DFT results

amorphous In-Ga-Zn oxide (In:Ga:Zn = 1:3:6), O atom (bonded to 1 Ga and 3 Zn; to 1 Ga and 2 Zn without the defect; 3.53 Å from the defect) at interstitial H (charge -1; as a hydroxyl; nearest metals Zn at 2.4 Å, In at 2.6 Å, Ga at 2.6 Å, Ga at 2.6 Å and Zn at 2.7 Å) | r2SCAN (remark: such values missed their lab check; a learned potential made the glass; metals trap two of the electrons, and in HSE06 such forms are almost never as stable as charge +1) | ¹⁷O quadrupolar coupling constant C_Q: 1.89 MHz | quadrupolar asymmetry: 0.89
CH2CCH* on Al-terminated Ni2Al3(10-11) | rev-vdW-DF2 (remark: this method missed its lab check) | E_f (vs. CH4(g), H2(g)): 2.52 eV
NbB2 (P6/mmm), Hf migration by the vacancy mechanism, on Nb's site, paired with a vacancy of Nb | PBEsol on r²SCAN geometries (remark: not checked against measurements; activation energies built on it missed their lab check) | in-plane migration barrier, (001) plane: 6.48 eV | upper bound on the barrier to 3D long-range migration, E_m: 9.63 eV | peak energy of the highest impurity–vacancy exchange step, measured from the most strongly bound impurity–vacancy pair: 6.48 eV
hydroxylated cubic bixbyite Y2O3(111) (3.1 bridging OH/nm²), reacted SiMe3Cl (split into C3H9Si (on O) and Cl (on Y)), coverage 0.52 per nm² | r²SCAN on r²SCAN+rVV10 geometries (remark: other products may be lower) | ΔVL on adsorption with respect to the adsorbate-free substrate: 0.31 eV
a-In–Ga–Zn–O with cation ratio In:Ga:Zn = 1:4:1, O atom (bonded to 3 Ga; 3.06 Å from the defect) at interstitial H (charge -1; as a hydroxyl; nearest metals Ga at 2.4 Å, Ga at 2.4 Å, Ga at 2.5 Å, In at 2.6 Å and Ga at 2.8 Å) | r2SCAN (remark: not checked against measurements; a learned potential made the glass; metals trap two of the electrons, and in HSE06 such forms are almost never as stable as charge +1; includes a lasting rearrangement of the glass; without the cell's charged background, about 0.2 eV higher per unit of positive charge; with the core hole its sign may differ) | initial-state contribution to the O 1s binding energy shift from the average over O atoms in the defect-free film: 0.27 eV | O 1s binding energy shift without final-state effects, relative to the same atom in the absence of the defect: 0.66 eV
6-cation-layer rutile (P42/mnm) TiO2(110) slab in vacuum, 2×1 cell, bare, doped with 1 Ca for Ti and 1 O vacancy per 38 Å² cell, dopants in the outermost cation layer | r²SCAN+rVV10 (remark: this method missed its lab check) | segregation energy of Ca from the film's middle, negative if favorable: -1.487 eV per Ca
excess Rh atom in non-crystalline GeS2, charge +3, Fermi level at mid-gap, mean over cells' lowest sites | HSE06 on r²SCAN geometries (remark: not checked against measurements; a learned potential made the glass; the guest binds to a flaw of the glass in some cells; charge or spin leaves the guest in some cells; an electronic state is unsure; the glass settled further in some cells) | insertion energy relative to an isolated Rh atom: -1.82 eV
a-In–Ga–Zn–O with cation ratio In:Ga:Zn = 3:1:1, O atom (bonded to 3 In and 1 Ga; 3.73 Å from the defect) at an O vacancy (charge 0; the missing O was bonded to 2 In, 1 Ga and 1 Zn; nearest metals Ga at 1.4 Å, In at 2.0 Å, In at 2.2 Å, Zn at 2.6 Å and Ga at 3.2 Å) | HSE06 on r²SCAN geometries (remark: such values missed their lab check; a learned potential made the glass; it may ionize in a larger cell) | ¹⁷O quadrupolar coupling constant C_Q: -1.94 MHz
V_OH defect (one H inside an O vacancy) in a-In-Al-Zn-O with In:Al:Zn = 3:1:2, mean over sites | HISS + transition-state theory with r²SCAN prefactors (remark: a learned potential made the glass; not checked against measurements; in r2SCAN it would probably ionise first at some sites) | log10 of the hop rate (s⁻¹) for the lowest-barrier jump of metal-bound H to form a hydroxyl, charge state +1, 100 °C: -2.0 | log10 of the hop rate (s⁻¹) for the lowest-barrier jump of metal-bound H to form a hydroxyl, charge state +1, 250 °C: 2.3 | log10 of the hop rate (s⁻¹) for the lowest-barrier jump of metal-bound H to form a hydroxyl, charge state +1, 400 °C: 4.7
Si-I, Ni-Se pair (Ni_i–Se_Si), charge +1, spin 1/2, about Cs symmetry, nucleus: Si with 1 Ni at 2.31 Å, 3 Si at 2.34 to 2.36 Å and 1 Se at 2.68 Å, 4.21 Å from the atom with the most spin, mean of 2 alike | DD-PBE0 on HSE06 geometries (remark: probably depends on the cell's size; the isotropic part lacks core polarization) | isotropic hyperfine constant a(²⁹Si): -10.9 MHz | ²⁹Si anisotropic HFCC A_aniso (A∥ = A_iso + 2A_aniso): -9.56 MHz
distorted cubic TaN(100) without adsorbates, Cl atom (bonded to W) of intact adsorbed WCl5, coverage 0.65 per nm² | PBEsol ΔSCF on r²SCAN+rVV10 geometries (remark: its lab check passed, but had no case like this; the thin slab distorts; the surface is metastable, as it has a lower form; the slab is probably too thin, so it may be 0.4 eV off) | Cl 2p3/2 BE (vs. E_F, one-point calibration to experiment): 197.76 eV
the gas-phase protolysis BBr3 + CH3C(O)OH → BBr2OC(CH3)(O) + HBr | ωB97M-V//ωB97X-D3(BJ) (remark: this method missed its lab check on activation energies) | ΔH‡(298 K) relative to separated reactants on the singlet surface: -26.8 kJ/mol
a-In–Ga–Zn–O with cation ratio In:Ga:Zn = 3:2:1, In atom (neighbours O at 2.02, 2.03, 2.06 and 2.14 Å; nearest metal In at 3.22 Å; 2.37 Å from the defect) at an O vacancy (charge +2; the missing O was bonded to 4 In; nearest metals In at 2.2 Å, In at 2.4 Å, In at 2.5 Å, In at 2.5 Å and In at 3.0 Å) | HSE06 ΔSCF on r²SCAN geometries (remark: not checked against measurements; a learned potential made the glass; without the cell's charged background, about 0.2 eV higher per unit of positive charge) | core-electron binding energy shift ΔCEBE of In 3d from the In mean in the defect-free film: 0.53 eV
bare (111)-oriented iridium surface, Cl atom (bonded to In, and to Ir of the surface; one of 2 alike) of intact adsorbed InCl3, coverage 0.98 per nm² | RPBE ΔSCF on r²SCAN+rVV10 geometries (remark: its lab check passed, but had no case like this; at best metastable, as a reacted form is lower) | Cl 2p3/2 BE (vs. E_F, one-point calibration to experiment): 197.87 eV
pristine (-111) facet of m-ZrO2, F atom (bonded to Xe) of intact adsorbed XeF2, coverage 0.75 per nm² | PBEsol ΔSCF on r²SCAN+rVV10 geometries (remark: not checked against measurements; at best metastable, as a reacted form is lower; less sure, as electrons probably drifted into a level that the hole pulls down) | F 1s XPS chemical shift referenced to the F atom bonded to Xe in the free XeF2 molecule: -1.17 eV
H_i defect in amorphous Sn-Zn oxide, cation ratio Sn:Zn = 1:1, 155-atom sample no. 1 | HISS (remark: a learned potential made the glass; the activation energy is too high, to judge by measurements on In-Ga-Zn oxides) | E_m (long-range, from the deepest site), q = +1: 1.57 eV
elementary step CH2CCH* → CHCCH* + H* at the Al/Ru-terminated (110) surface of RuAl | rev-vdW-DF2 (remark: not checked against measurements) | reaction energy relative to isolated adsorbed species, without coadsorbate interactions: 0.17 eV
As vacancy decorated with 2 H atoms in the interfacial region of Al2O3 on cation-terminated In0.5Ga0.5As(001), 2.0 Å into the In0.5Ga0.5As from interface 1, the upper cation-terminated (001) face of In0.5Ga0.5As against Al2O3 | HISS (remark: one site in one model; a metastable level in HSE06; includes a wider rearrangement of the stack; the same calculation in HSE06 missed its lab check) | (0/-1) charge transition level above the VBM of In0.5Ga0.5As: 0.73 eV
a-In–Ga–Zn–O with cation ratio In:Ga:Zn = 2:1:1, O atom (bonded to 2 In and 1 Ga; 2.55 Å from the defect) at an O vacancy with one H 2.1 Å away (charge -1; as H on metal; the missing O was bonded to 2 In and 1 Ga; the metals nearest to the vacant site are Ga at 1.5 Å, In at 1.7 Å, In at 2.3 Å, Ga at 3.8 Å and In at 3.9 Å) | r2SCAN (remark: not checked against measurements; a learned potential made the glass; metals trap two of the electrons, and in HSE06 such forms are almost never as stable as charge +1; without the cell's charged background, about 0.2 eV higher per unit of positive charge; with the core hole its sign may differ) | initial-state contribution to the O 1s binding energy shift from the average over O atoms in the defect-free film: 0.04 eV | O 1s binding energy shift without final-state effects, relative to the same atom in the absence of the defect: -0.04 eV
the reaction MoBr4* → MoBr3* + Br* on Si-terminated tetragonal MoSi2(112) precovered with 7.3 H per nm², 1.24 nm² cell | rev-vdW-DF2 (remark: the surface itself rearranges; the layer rearranges into a higher form than its reference, and a lower one may exist) | Mo-Br bond length in the transition state (breaking bond): 3.35 Å | transition-state imaginary-mode wavenumber with immobile slab atoms, sign dropped: 43 1/cm | net QTAIM charge on the adsorbate in the transition state: -1.15 e | ZPE correction to the forward barrier: -0.01 eV
2H-AlN, N-Si pair (N_i–Si_Al), charge -1, spin 1/2, about C1 symmetry, nucleus: Al with 5 N at 1.92 to 2.08 Å, 2.94 Å from the atom with the most spin | HSE06 (remark: this charge is never the stable one; the isotropic part lacks core polarization) | isotropic ²⁷Al HFCC: 27.6 MHz | axial part b of the aluminum-27 hyperfine interaction (A∥ = A_iso + 2b): 1.37 MHz
clean (10-10) surface of GaN, F atom (bonded to N of the surface) of reacted SF6 (split into F3S (on N), F (on N) and 2 × F (on Ga)), coverage 1.01 per nm² | r²SCAN on r²SCAN+rVV10 geometries (remark: other products may be lower) | ground-state q_Bader(F): -0.40 e
NbAl3 (I4/mmm), Sc dopant on a Nb site, rich limits set by the pure elements or spontaneous vacancies, ignoring other compounds | r2SCAN (remark: not checked against measurements) | solution energy of Sc under Nb-rich conditions, relative to bulk Sc: 0.73 eV | solution energy of Sc under Al-rich conditions, relative to bulk Sc: -1.20 eV
GaAlSb2 (P-4m2), Cl in an interstitial position, an ordered alloy, with the pure elements as reservoirs | rev-vdW-DF2 with HSE06 band edges (remark: a lower state may be missing; not checked against measurements) | energy of defect formation with the Fermi level at the gap centre: 0.28 eV | ground-state defect charge for E_F − E_V = E_g/2: -1 e
a-In–Ga–Zn–O with cation ratio In:Ga:Zn = 1:1:4, O atom (neighbours Ga at 1.84 Å (which has 4 O), Ga at 1.88 Å (5 O), Zn at 2.02 Å (5 O), Zn at 2.25 Å (5 O)), defect-free, quenched sample 6, 1 eV broadening, energy scale calibrated to ZnO's measured peak | r²SCAN with a full core hole (remark: not checked against measurements; a learned potential made the glass) | cross section at the 1st of 2 maxima in the O K-edge NEXAFS spectrum: 0.95 Mb | O K-edge XAS peak cross-section (peak 2 of 2): 0.80 Mb
zinc blende GaP (F-43m), Ir dopant on a Ga site, in its lowest form at each charge | DD-r²SCAN (remark: not checked against measurements) | lowest principal value of the defect elastic dipole, q = +1, Fermi energy at the valence-band maximum (expansion positive): -3.7 eV | middle principal elastic dipole moment at charge +1, Fermi level at VBM (sign convention: positive expands the crystal): -3.5 eV | largest eigenvalue of the defect force-dipole tensor at charge +1, with the Fermi level at the valence band edge (positive when the defect expands the lattice): 2.7 eV
Pca2_1 Hf0.5Zr0.5O2(111) ferroelectric capacitor with Rh(111) electrodes under short-circuit boundary conditions, 6 cation planes thick, ordered alloy, fcc Rh strained to fit the film, abrupt single-domain model, polarization counted from cubic fluorite, with 1/2 O added and 1/2 H added for each outermost cation at its top interface, polarized toward the top interface | HSE06 band edges on the r²SCAN+rVV10 line-up (remark: this method missed its lab check) | φ_Bn at the interface where P points from the electrode into the film: 2.57 eV | conduction-band offset from the electrode Fermi level (P toward the interface): 2.97 eV | hole injection barrier at the electrode from which the polarization points away: 3.18 eV | Φ_p (P pointing toward the interface): 2.78 eV
the gas-phase abstraction Sn(CH3)4 + H → Sn(CH2)(CH3)3 + H2 | PW6B95-D3(BJ)//ωB97X-D3(BJ) | enthalpy of reaction at 298 K: -3.7 kJ/mol
amorphous In-Ga-Zn oxide (In:Ga:Zn = 2:1:3), O atom (neighbours Zn at 1.95 Å (which has 4 O), Zn at 1.96 Å (4 O), Ga at 1.98 Å (5 O), Zn at 2.09 Å (5 O)), defect-free, quenched sample 7, 1 eV broadening, energy scale calibrated to ZnO's measured peak | r²SCAN with a full core hole (remark: not checked against measurements; a learned potential made the glass) | cross section at the 1st of 6 maxima in the O K-edge NEXAFS spectrum: 0.84 Mb | O K-edge XAS peak cross-section (peak 2 of 6): 0.77 Mb | maximum cross-section of the 3rd of 6 peaks in the O K-edge absorption spectrum: 0.79 Mb | O K-edge XAS intensity at the top of peak 4 of 6 (as a cross section): 0.76 Mb | O K-edge XAS intensity at the top of peak 5 of 6 (as a cross section): 0.68 Mb | O K-edge XAS intensity at the top of peak 6 of 6 (as a cross section): 0.61 Mb
aqueous wet-etch step in which two HF together break the Si-O bond of the SiO2 model Si(OH)F2-OSi(OH)3, 3 further explicit waters, etchant at 1 mol/L, its parts already together, associative path | LC-ωPBE-D3(BJ)/SMD//B3LYP-D4 (remark: this method missed its lab check; the change with temperature is unreliable) | base-10 logarithm of the per-bond Eyring rate in s⁻¹ at 80 °C and a pre-associated etchant concentration of 1 mol L⁻¹: 5.6
bare NiSi(010), in the setting Pnma, whose b is the shortest axis, surface Si atom (bonded to 4 Ni and Si, and to Si of the adsorbate; 0.1 Å above the adsorbate-free surface's top heavy atom) beside intact adsorbed SiI4, coverage 0.89 per nm² | r²SCAN on r²SCAN+rVV10 geometries (remark: the thin slab distorts; the surface is metastable, as it has a lower form; partly dissociated, with a bond stretched by over 18%; at best metastable, as a reacted form is lower) | ground-state q_Bader(Si): 0.38 e | Bader charge on core-ionised Si, counting the hole's positive charge: -0.57 e
interstitial hydrogen near the interfaces of a ZrO2/SiO2 bilayer dielectric on Si(001), 2.1 Å into the amorphous SiO2 from interface 2, the first interface of SiO2 with ZrO2, bonded to 1 O at charge +1, bonded to 1 Zr at charge -1 | r2SCAN (remark: one site in one model; the same calculation in HSE06 missed its lab check) | effective electron correlation energy, U_eff, of the defect in charge state 0: -3.97 eV